First-principles data

Formula, Space group, Theory, net magnetization [Bohr magnetons per atom]
IrNpRbO6, Imma, r2SCAN, 0.0
Rb2InTiI6, P-1, r²SCAN+U+rVV10, 0.0
Mn2RbCs3Cl9, P-3m1, r²SCAN+U+rVV10, 0.6
Pt6PdU, P4/mmm, r2SCAN, 0.0
ZnAg2Sr3Ba3, Amm2, r2SCAN, 0.0
Fe3N2, Pbcm, r2SCAN, 0.0
NpKS3, Pm-3m, r²SCAN+rVV10, 0.4
CaNi3P4O14, P21/c, r²SCAN+U, 0.0
PuLuSe2, R-3m, r2SCAN, 1.5
AuY2N, Cmcm, r2SCAN, 0.1
Ba2EuTaO6, R-3, r2SCAN, 0.6
LiTl2GdCl6, P-1, r²SCAN+rVV10, 0.7
C22H12MnO8, P-1, r²SCAN+rVV10, 0.0
UNa2Rb3S6, C2/m, r²SCAN+rVV10, 0.1
Cu2MgP2O8, C2, r2SCAN, 0.0
Ga3V12Ge, Pmmm, r2SCAN, 0.3
Al2Ir2Co2MnTi, P-4m2, r2SCAN, 0.6
NpLaRb2Se4, P2/m, r²SCAN+rVV10, 0.0
IrCo3Hf4, R-3m, r2SCAN, 0.5
MnMo4Nb5, P4/mmm, r2SCAN, 0.0
Ni2CoHf, P4/mmm, r2SCAN, 0.2
TiPuKO6, P-31c, r²SCAN+U, 0.1
Pt2Rh6Fe, P42/mnm, r2SCAN, 0.0
MnWO4 (manganese tungstate), P21/c, r²SCAN+U, 0.0